Computed values

A Ga atom (bonded to 4 O at 1.84 to 1.87 Å) in a-Ga2O3 (pristine, quenched model 3) was studied in r2SCAN with semicore states (remark: such values missed their lab check; a learned potential made the glass; the sign means little, as η is near 1), where its C_Q(⁷¹Ga) equals 10.9 MHz.
An O atom (bonded to 3 Hf at 2.05 to 2.29 Å; 6.2 Å into the amorphous HfO2 from the interface) in a stack of amorphous HfO2 film on a monolayer of MoS2 was studied in HSE06 ΔSCF on HSE06+D3(BJ) geometries (remark: atoms' shifts narrowly missed their lab check; one small model of the interface), where its ΔE_B(O 1s) referenced to the average line position inside the a-HfO2 layer equals -0.33 eV.
the gas-phase reaction Zr(OSiMe3)4 → Zr(OSiMe3)3 + OSiMe3 was studied in a collision-limit estimate on r2SCAN-D4//PBE0-D3(BJ) (remark: not checked against measurements), where its upper-limit estimate of log10(k_∞ / s⁻¹) at T = 200 °C equals -38.6, its upper-limit estimate of log10(k_∞ / s⁻¹) at T = 300 °C equals -28.2 and its upper-limit estimate of log10(k_∞ / s⁻¹) at T = 400 °C equals -20.8.
Within HSE06 on r2SCAN geometries, a Zn atom (bonded to 4 O; 3.48 Å from the defect) at interstitial H (charge -1; as H on metal; nearest metals Zn at 1.7 Å, Zn at 1.7 Å, Zn at 2.6 Å, Zn at 2.6 Å and Zn at 2.7 Å) in amorphous In-Zn-O with In:Zn = 1:3 (remark: such values missed their lab check; a learned potential made the glass; usually not the lowest form at this charge) is found to have a zinc-67 quadrupolar coupling C_Q of 16.6 MHz.
Within LAK on r2SCAN geometries, an O atom (bonded to 2 Ga and 1 Zn; 3.90 Å from the defect) at interstitial H (charge -1; as H on metal; nearest metals Zn at 1.8 Å, In at 2.0 Å, Ga at 2.8 Å, Ga at 3.1 Å and In at 3.2 Å) in amorphous InGaZnO4 (remark: such values missed their lab check; a learned potential made the glass; usually not the lowest form at this charge) is found to have a ¹⁷O quadrupole coupling constant (C_Q) of 5.58 MHz.
the aqueous-phase H2O2/NH3 oxidation of the Si–Si bond in a SiH2(SiH3)-SiH3 cluster representing silicon (multi-step oxidation pathway, 3 extra explicit waters, 1 mol L⁻¹ pre-associated etchant) was studied in ωB97M-V/SMD//B3LYP-D4 (remark: this method missed its lab check), where its gas-phase electronic contribution to the activation free energy at 25 °C equals 41.4 kJ mol⁻¹, its continuum solvation term of the activation Gibbs energy ΔG‡ at 25 °C equals -14.0 kJ mol⁻¹, its ZPE contribution to ΔG‡ at 25 °C equals 5.6 kJ mol⁻¹, its thermal enthalpy correction to ΔG‡ (excluding ZPE) at 25 °C equals 0.7 kJ mol⁻¹ and its entropy term (-TΔS) of the free energy barrier at 25 °C equals 52.4 kJ mol⁻¹.
Within TASK on r2SCAN geometries, GaN:Se (P6_3mc, N_Se = 9.2×10²⁰ cm⁻³, substitutional on 2.08% of the N sublattice) (regularly spaced neutral dopants, constrained to the pristine r2SCAN cell, no SO coupling) (remark: not checked against measurements) is found to have an energy shift of the top of the valence band on doping, with the cores of the host atoms lined up of -0.016 eV, a band-unfolding weight of the VBM state of 98 %, a selenium character of the valence band edge of 2.0 %, a doping-induced conduction band edge shift (aligned at the host cores) of -0.038 eV, a spectral weight P_Km(k) of the conduction band edge state of 97 % and a percentage contribution of selenium to the conduction band minimum (CBM) of 0.6 %.
The reaction [C4H9S]* + Ru(dmbd)(CO)3 → [C4H9S]Ru(dmbd)(CO)2* + CO (Ru(dmbd)(CO)3 = tricarbonyl(2,3-dimethylbutadiene)ruthenium) at a full inhibitor layer of butanethiol (bound by BuSH → C4H9S* + ½ H2; 5.6 per nm²) on bare TiN(100) (1.78 nm² cell) was studied in r2SCAN+rVV10 (remark: not checked against measurements; from a constrained structure, not a true saddle; its electronic state is in doubt; the reference layer relaxed to a lower form), where its E_a from the adsorbed state equals 5.13 eV.
wurtzite GaN with Sc on 41.7% of the cation sites ((0001) film at +3% biaxial strain, one quasi-random Ga28Sc20N48 cell, lowest unconstrained path found for polarization reversal in 48 formula units) was studied in r2SCAN+rVV10, where its transition-state cell volume normalised by the number of cation sites equals 24.90 Å^3, its c/a at the transition state equals 1.421 and its calculated band gap (at the transition state) equals 2.23 eV.
A Cr interstitial (Cr_i) in wurtzite AlN (P6_3mc) was studied in r2SCAN meta-GGA (remark: a lower state may be missing), where its m_loc(Cr), q = +1, PAW-sphere projection equals 0.80 Bohr magnetons.
Within scalar-relativistic Hartree-Fock, the isolated neutral C–Sc diatomic system (lowest-lying state found, measured from the free-atom dissociation limit) (remark: not checked against measurements) is found to have a pair potential V(r) at r = 0.35 Å of 833.9 eV, a pair potential V(r) at r = 0.4 Å of 602.8 eV, a pair potential V(r) at r = 0.45 Å of 451.0 eV, a pair potential V(r) at r = 0.5 Å of 344.5 eV, a pair potential V(r) at r = 0.6 Å of 200.6 eV and a pair potential V(r) at r = 0.7 Å of 113.8 eV.
the electron-induced dipolar dissociation of gaseous GeH2(C2H4) into H⁻ and GeH(C2H4)⁺ was studied in PBE0-D3(BJ)//ωB97X-D3(BJ) (remark: not checked against measurements), where its 0 K thermochemical threshold energy equals 9.14 eV.
gaseous SnOI⁺ (singlet, rearranged, cation of: iodooxotin) was studied in ωB97X-D3(BJ), where its zero-point energy equals 0.084 eV.
SiCl3* on Mo(110) was studied in RPBE//rev-vdW-DF2 (remark: the same calculation in rev-vdW-DF2 missed its lab check; some starts fell apart, so it may be short-lived), where its formation energy E_f with respect to gaseous HCl, SiH4 and H2 equals -3.19 eV.
Within LAK on r2SCAN geometries, an O atom (bonded to 3 In and 1 Zn at 2.13 to 2.21 Å) in amorphous In-Zn oxide (In:Zn = 1:2) (defect-free, quenched sample 1) (remark: such values missed their lab check; a learned potential made the glass) is found to have a ¹⁷O quadrupole coupling constant (C_Q) of 2.10 MHz.
An F atom (in F4S; bonded to S; F-S 1.62 Å) of reacted SF6 (split into F4S (on Co) and 2 × F (on Co)) on clean Co(0001) (coverage 1.19 × 10¹⁴ cm⁻²) was studied in r2SCAN ΔSCF on r2SCAN+rVV10 geometries (remark: its lab check passed, but had no case like this; other products may be lower), where its F 1s BE (vs. E_F, one-point calibration to experiment) equals 686.52 eV.
Within transition-state theory on HSE06-D3(BJ)//r2SCAN+rVV10, the reaction [C6H5S]* + MoCl5 → Cl* + [C6H5S]MoCl4 at a full inhibitor layer of benzenethiol (bound by PhSH + OH* → C6H5S* + H2O; 2.7 per nm²) on amorphous Al2O3 with 7.2 OH per nm² (1.11 nm² cell, gas at 10 Pa) (remark: not checked against measurements; a higher saddle may lie on the way; a lower path may exist; from a constrained structure, not a true saddle; in the adsorbed product the ligand only bridges to the surface; one patch of a glass that a learned potential made; the slab has a lower form; the top may be a constrained point on the way into the layer; with estimated vibrations) is found to have a log10 of the rate constant of the reverse reaction in s⁻¹ at 400 °C of 7.4.
Within PBE0-D3(BJ)//ωB97X-D3(BJ), the gas-phase dissociation TiCl4(NCMe) → TiCl3(NCMe) + Cl (NCMe: acetonitrile) (remark: not checked against measurements) is found to have a bond dissociation energy at 0 K of 3.08 eV.
Within r2SCAN + Boltzmann transport with a constant mean free path, hexagonal YGa2 (P6/mmm) (at the r2SCAN equilibrium geometry) (remark: this method missed its lab check; the lattice has imaginary phonons at 295 K in one or more functionals) is found to have an initial slope dρ_H/dB of the ordinary Hall resistivity for B ∥ a at 295 K (negative if electron-like) of 0.406 ×10⁻¹⁰ m³/C, an ordinary weak-field Hall coefficient at 295 K with the field along the c axis (negative for electron-like carriers) of 1.35 ×10⁻¹⁰ m³/C and an ordinary ⟨R_H⟩ (295 K, B → 0, orientation average) of 0.722 ×10⁻¹⁰ m³/C.
Within r2SCAN meta-GGA, InAs (F-43m) with Be on 6.25% of the In sites (1.1×10²¹ cm⁻³) (periodic array of neutral dopants, at the undoped r2SCAN+rVV10 lattice, site symmetry -43m) (remark: not checked against measurements) is found to have a mean radius R_1 of the first coordination shell of Be of 2.338 angstrom, a displacement Δr of Be relative to the host lattice site of 0.00 angstrom and an average distance from the original host atom to its nearest neighbors before substitution of 2.634 angstrom.
The reaction HfCp2Me2 → Hf(C5H5)2Me* + Me* (HfCp2Me2 = bis(cyclopentadienyl)dimethylhafnium) on m-ZrO2(-111) hydroxylated with 4.5 bridging OH nm⁻² (supercell area 1.33 nm², p_gas = 10 Pa) was studied in transition-state theory on optB88-vdW//r2SCAN+rVV10 (remark: r2SCAN+rVV10 missed its lab check on sticking probabilities; a lower path may exist; includes a rearrangement of the surface; the product can fall back, so it assumes a further step that takes 1 s; with estimated vibrations), where its log10 of net reaction events per site per second at 150 °C, disregarding competing reactions equals -0.2, its log10 of net reaction events per site per second at 250 °C, disregarding competing reactions equals -3.1, its log10 of net reaction events per site per second at 350 °C, disregarding competing reactions equals -5.1 and its log10 of net reaction events per site per second at 450 °C, disregarding competing reactions equals -6.5.
CH2N adsorbed on the (010) surface of NiSi with mixed Ni/Si termination (lattice parameters b < a < c) was studied in rev-vdW-DF2, where its shortest interfacial C–Si bond, adsorbate C to surface Si equals 1.94 angstrom, its shortest interfacial N–Si bond, adsorbate N to surface Si equals 1.70 angstrom, its shortest interfacial N–Ni bond, adsorbate N to surface Ni equals 1.92 angstrom, its C–H bond length in the adsorbate equals 1.10 angstrom and its C–N bond length in the adsorbate equals 1.43 angstrom.
interstitial hydrogen near the interface between amorphous HfO2 and the underlying amorphous In3GaZn2O8 (on the a-In3GaZn2O8 side, 3.0 Å from interface 1, bonds: 1 O at charge +1, 1 Ga and 1 In at charge -1) was studied in HSE06 hybrid DFT (remark: one site in one model; shallow levels aren't counted), where its charge state stable throughout the band gap of amorphous In3GaZn2O8 equals 1 e.
Within ωB97M-V//ωB97X-D3(BJ), the gas-phase electron-impact dissociative ionization e + BCl(OH) → BCl⁺ + OH + 2e (remark: not checked against measurements) is found to have a 0 K thermochemical threshold energy of 14.46 eV.
polar orthorhombic Hf0.5Zr0.5O2 whose cation sites are 6.25% Y and 3.12% Ti, with 1.56% of the O sites vacant to compensate (stress-free, Zr15Hf14Y2TiO63 SQS supercell, one configuration) was studied in r2SCAN+rVV10, where its volume per cation equals 33.79 Å^3 and its average anion off-centering along the polar direction, relative to the fluorite sites equals 0.265 angstrom.
Within ωB97X-D3(BJ), gaseous WOCl4(NCMe) (name: (acetonitrile)tetrachlorooxotungsten) is found to have a W partial atomic charge (Hirshfeld) of 0.64 e, an O partial atomic charge (Hirshfeld) of -0.23 e, a q_Hirshfeld per Cl atom of -0.15 e and a Hirshfeld charge on the acetonitrile ligand of 0.21 e.
Within r2SCAN meta-GGA, Ti at the Co position (Ti_Co) in cubic CoSi (P2_13) (remark: it's magnetic in only some functionals) is found to have a point-defect relaxation volume from a 216-site supercell calculation of 10.4 Å^3, a separation between the defect atom and its nearest Si neighbour of 2.38 angstrom, a Bader charge on the Ti point-defect atom of 1.25 e and a local magnetic moment of the Ti defect atom, positive when parallel to the cell's total moment of 0.56 Bohr magnetons.
the gas-phase reaction Ag(dmae) → Ag + dmae (dmae: 2-dimethylaminoethoxo) was studied in PBE0-D3(BJ), where its reactant Ag-O distance to the leaving group equals 2.099 angstrom, its reactant Ag-N distance to the leaving group equals 2.436 angstrom, its total Wiberg-Mayer bond index to the leaving ligand equals 0.64, its net Bader charge on the leaving group in the reactant equals -0.56 e and its unrelaxed electronic dissociation energy equals 217 kJ mol⁻¹.
An In atom (neighbours O at 2.04, 2.07, 2.11, 2.17 and 2.56 Å; nearest metal Ga at 3.22 Å; 2.47 Å from the defect) at an O vacancy (charge +2; the missing O was bonded to 3 In; nearest metals In at 2.1 Å, In at 2.4 Å, In at 2.5 Å, Ga at 3.1 Å and Zn at 3.5 Å) in amorphous phase of In-Ga-Zn-O with 5:1:3 cation stoichiometry was studied in r2SCAN ΔSCF (remark: not checked against measurements; a learned potential made the glass; without the cell's charged background, about 0.2 eV higher per unit of positive charge), where its In 3d XPS binding energy shift vs. the mean over In atoms in the defect-free film equals 0.32 eV.
The reaction Ru(dmbd)(CO)3 → C9H9O3Ru* + H* (by C-H scission; Ru(dmbd)(CO)3 = tricarbonyl(2,3-dimethylbutadiene)ruthenium) on clean W(110) (supercell area 1.13 nm², p_gas = 10 Pa) was studied in transition-state theory on r2SCAN+rVV10 (remark: this method missed its lab check on sticking probabilities; with estimated vibrations), where its k_B T² d ln k/dT for the reaction from the adsorbed state at 250 °C equals 0.84 eV, its log10(A / s⁻¹) for the reaction from the adsorbed state at 250 °C equals 13.0, its common logarithm of the forward reaction rate coefficient (per second, from the adsorbed state) at 250 °C equals 4.9, its log10 of the rate constant of the reverse reaction in s⁻¹ at 250 °C equals 2.8 and its log10 γ (γ = reaction probability per collision) at 250 °C equals 0.0.
Within r2SCAN meta-GGA, a Ga atom (neighbours O at 1.82, 1.85, 1.92, 1.98 and 2.20 Å; nearest metal Ga at 2.73 Å; 3.27 Å from the defect) at an O vacancy holding one H (charge 0; as H on metal; the missing O was bonded to 2 Ga and 2 Zn; nearest metals Zn at 1.8 Å, Ga at 1.9 Å, Zn at 2.2 Å, Ga at 2.3 Å and Ga at 3.2 Å) in amorphous Ga-Zn-O with Ga:Zn = 5:1 (remark: not checked against measurements; a learned potential made the glass; this method's Ga and In couplings were 30 to 70% too small in two measured radicals; the isotropic part lacks core polarization; this form is never the stable one in HSE06) is found to have an A_iso(⁶⁹Ga) of -40.9 MHz, a ⁶⁹Ga principal hyperfine coupling (smallest in magnitude) of -39.8 MHz, an intermediate-magnitude ⁶⁹Ga A-tensor principal component of -40.5 MHz and a principal value of A(⁶⁹Ga) with the largest magnitude of -42.5 MHz.
Within collision theory for hard spheres 5 Å across, the gas-phase protolysis Ti(N(CH3)2)3Cp + HCl → Ti(N(CH3)2)2CpCl + HN(CH3)2 (remark: not checked against measurements; no saddle was found, and the real rate may be far lower; a second search found a slower path, over a saddle) is found to have a decadic logarithm of an upper limit on the reaction rate constant in cm³ per molecule per second at 100 °C in the high-pressure limit of -9.4, a decadic logarithm of an upper limit on the reaction rate constant in cm³ per molecule per second at 200 °C in the high-pressure limit of -9.4, a decadic logarithm of an upper limit on the reaction rate constant in cm³ per molecule per second at 300 °C in the high-pressure limit of -9.3 and a decadic logarithm of an upper limit on the reaction rate constant in cm³ per molecule per second at 400 °C in the high-pressure limit of -9.3.